Calculations on substitutionally doped 2H-WSe2 (P63/mmc, Nb on W, site fraction 12.5%, N_Nb = 2.0×10²¹ cm⁻³) (ordered uncharged dopants in a bulk layered crystal, r2SCAN+rVV10-optimized lattice of the undoped material, spin-orbit effects ignored) with TASK on r2SCAN+rVV10 geometries (remark: not checked against measurements) yield an energy of the conduction valley at 0.25 of the way from K to H relative to the band edge (undoped host) of 0.096 eV, a change on doping in the energy of the conduction valley at 0.25 of the way from K to H relative to the band edge of 0.068 eV, a depth of the valence valley at K below the valence band edge (undoped host) of 0.222 eV and a change on doping in the depth of the valence valley at K below the valence band edge of 0.061 eV.

With LAK on r2SCAN+rVV10 geometries, we obtain for 2H-WS2 (P63/mmc) with P on 2.08% of the S sites (7.7×10²⁰ cm⁻³) (bulk layered crystal, periodic array of neutral dopants, at the undoped r2SCAN+rVV10 lattice, no spin-orbit coupling) (remark: not checked against measurements) an energy of the conduction valley at 0.25 of the way from K to H relative to the band edge (undoped host) of 0.163 eV and a change on doping in the energy of the conduction valley at 0.25 of the way from K to H relative to the band edge of 0.005 eV.

Calculations on MoSe2 (2H polytype, P63/mmc) containing 5.0×10²⁰ Re atoms per cm³ on 3.12% of its Mo lattice sites (ordered uncharged dopants in a bulk layered crystal, r2SCAN+rVV10-optimized lattice of the undoped material, spin-orbit effects ignored) with TASK on r2SCAN+rVV10 geometries (remark: not checked against measurements; its carriers are neither clearly free nor bound) yield an energy of the conduction valley at 0.25 of the way from K to H relative to the band edge (undoped host) of 0.033 eV, a depth of the valence valley at K below the valence band edge (undoped host) of 0.330 eV and a change on doping in the depth of the valence valley at K below the valence band edge of -0.005 eV.

With LAK on r2SCAN+rVV10 geometries, we obtain for substitutionally doped 2H-MoSe2 (P63/mmc, Cl on Se, site fraction 6.25%, N_Cl = 2.0×10²¹ cm⁻³) (ordered uncharged dopants in a bulk layered crystal, r2SCAN+rVV10-optimized lattice of the undoped material, spin-orbit effects ignored) (remark: not checked against measurements; its carriers are neither clearly free nor bound) an energy of the conduction valley at 0.25 of the way from K to H relative to the band edge (undoped host) of 0.172 eV, a depth of the valence valley at K below the valence band edge (undoped host) of 0.315 eV and a change on doping in the depth of the valence valley at K below the valence band edge of -0.034 eV.

Calculations on substitutionally doped 2H-WSe2 (P63/mmc, Ta on W, site fraction 12.5%, N_Ta = 2.0×10²¹ cm⁻³) (ordered uncharged dopants in a bulk layered crystal, r2SCAN+rVV10-optimized lattice of the undoped material, spin-orbit effects ignored) with TASK on r2SCAN+rVV10 geometries (remark: not checked against measurements) yield an energy of the conduction valley at 0.25 of the way from K to H relative to the band edge (undoped host) of 0.096 eV, a change on doping in the energy of the conduction valley at 0.25 of the way from K to H relative to the band edge of 0.061 eV, a depth of the valence valley at K below the valence band edge (undoped host) of 0.222 eV and a change on doping in the depth of the valence valley at K below the valence band edge of 0.069 eV.

With TASK on r2SCAN+rVV10 geometries, we obtain for 2H-WSe2 (P63/mmc) with Nb on 4.17% of the W sites (6.7×10²⁰ cm⁻³) (bulk layered crystal, periodic array of neutral dopants, at the undoped r2SCAN+rVV10 lattice, no spin-orbit coupling) (remark: not checked against measurements) an energy of the conduction valley at 0.25 of the way from K to H relative to the band edge (undoped host) of 0.096 eV, a change on doping in the energy of the conduction valley at 0.25 of the way from K to H relative to the band edge of 0.027 eV, a depth of the valence valley at K below the valence band edge (undoped host) of 0.222 eV and a change on doping in the depth of the valence valley at K below the valence band edge of -0.041 eV.